4H-Ag in P63/mmc, (0001) surface, 11.7 Å film | LDA | surface energy 1.16 J/m²; vs experimental value: Ag (phase not stated): mean surface energy 1.12 J/m² (at melting point)
(11-20)-oriented beta-BiKS2 surface, 8.2 Å thin film | RPBE (remark: doubtful: it includes the strain energy of another functional's geometry) | surface energy 0.19 J/m²
(110)-oriented AlSb surface, 17.4 Å thin film | RPBE+D3 (remark: doubtful: it includes the strain energy of another functional's geometry) | surface energy 0.69 J/m²
(100)-oriented TiZrSi2 surface in P21/m, no. 11, 10.3 Å thin film | PBEsol | surface energy 2.02 J/m²
alpha-quartz SiO2 in P3221, (0001) surface, 7.3 Å film | LDA (remark: doubtful: it includes the strain energy of another functional's geometry) | surface energy 2.54 J/m²; vs experimental value: SiO2 (quartz, P3121): mean surface energy 0.78 J/m² (powder)
(110)-oriented InAu surface in P4/mmm, no. 123, 10.4 Å thin film | PBEsol | surface energy 0.46 J/m²
(11-20)-oriented GaInPSb surface in P3m1, no. 156, 4.2 Å thin film | PBEsol | surface energy 0.29 J/m²
(100)-oriented VTaO5 surface in Pmn21, no. 31, 5.6 Å thin film | revPBE (remark: doubtful: it includes the strain energy of another functional's geometry) | surface energy 0.43 J/m²
pyrite-type PtP2 in Pa-3, (001) surface, 11.4 Å film | SCAN (remark: doubtful: it includes the strain energy of another functional's geometry) | surface energy 1.74 J/m²
(010)-oriented Al2Ga3As4Sb surface in Imm2, no. 44, 4.1 Å thin film | PBE | surface energy 0.46 J/m²
ZrTiNbN3 in Imm2, (010) surface, 8.9 Å film | PBEsol (remark: doubtful: it includes the strain energy of another functional's geometry) | surface energy 1.57 J/m²
(11-20)-oriented GaInP2 surface in P3m1, no. 156, 6.1 Å thin film | PET-OMat-S (machine-learned potential) | surface energy 0.57 J/m²
(11-20)-oriented TiTl2F6 surface in P-3m1, no. 164, 5.9 Å thin film | PET-MAD-S 1.6 (machine-learned potential) | surface energy 0.25 J/m²
(11-20)-oriented GaInNAs surface in P3m1, no. 156, 7.6 Å thin film | LDA (remark: doubtful: it includes the strain energy of another functional's geometry) | surface energy 0.63 J/m²
(010)-oriented m-ZrLi2O3 surface, 4.5 Å thin film | MACE-MPA-0 (machine-learned potential) | surface energy 2.27 J/m²
(010)-oriented Mo2Ta3 surface in Fmmm, no. 69, 4.6 Å thin film | r²SCAN+rVV10 (remark: doubtful: it includes the strain energy of another functional's geometry) | surface energy 3.01 J/m²